First-principles data

α-cristobalite SiO2(101) with 4.9 single silanols per nm², reaction O-H* + Ni(dmap)2 → O-Ni(dmap)* + Hdmap (first ligand exchange; dmap = 1-dimethylamino-2-propoxo), 1.63 nm² cell by transition-state theory on r²SCAN+rVV10 (remark: this method missed its lab check on barriers; a lower path may exist; a spin crossing wasn't calculated; the products lie above the transition state) => log10 of the rate constant of crossing the barrier in s⁻¹ (from the adsorbed state, 100 °C) 9.4, log10 of the rate constant of crossing the barrier in s⁻¹ (from the adsorbed state, 200 °C) 10.2, log10 of the rate constant of crossing the barrier in s⁻¹ (from the adsorbed state, 300 °C) 10.7, log10 of the rate constant of crossing the barrier in s⁻¹ (from the adsorbed state, 400 °C) 11.0